According to LDA, a sheet of CdHgPCl [R3m] (3 layers) has a calculated bandgap of 0.0 eV.

At the HSE06 level, a neutral vacant arsenic site in hexagonal KZnAs [#194] (24-atom supercell) (remark: doubtful) shows a net spin magnetic moment per cell of 0.500 μ_B and a maximum site-projected spin moment of 0.035 μ_B.

According to r2SCAN+D3(BJ), a free-standing 2D crystal of monoclinic TaMoSe4 [#8] (2 ML) has an average nearest-neighbor distance of 2.551 Å, a thickness between the outermost atoms of 9.742 Å and an average interlayer distance d of 6.398 Å.

At the PBEsol level, indium-site lead in monoclinic Sc3InGa2N6 [#8] (sublattice concentration 1/4) (remark: doubtful) shows a net spin magnetic moment per cell of 0.294 μ_B and a maximum site-projected spin moment of 0.040 μ_B.

At the r2SCAN+rVV10 level, oxygen-site nitrogen (next to 1 Cd and 3 Sn) in monoclinic CdSn2O3 [#12] (sublattice concentration 1/18) (remark: doubtful: it includes the strain energy of another functional's geometry) shows a substitution energy of 3.7 eV.

At the PBE level, orthorhombic yttrium(III) oxide(010) surface [#56] (12.1 Å thick layer) shows an ionisation energy of 4.1 eV.

At the r²SCAN level, a neutral lithium antisite on the mercury site in tetragonal Li4Na2HgPb [#123] (32-atom supercell) shows an electronic DOS in a window of about ±0.4 eV centered on the Fermi energy of 0.364 states/eV per atom.

As measured, HfO2 (Fm-3m) has a = 5.11 Å (cubic) and a density of 10.3 g/cm³ (fluorite, high-temperature phase). According to PBEsol, cubic HfO2 [Fm-3m] has a unit-cell edge length a of 5.020 Å, a density of 11.05 g/cm^3, an average nearest-neighbor distance of 2.174 Å and a mean Hf–neighbor distance (8 nearest neighbors) of 2.174 Å.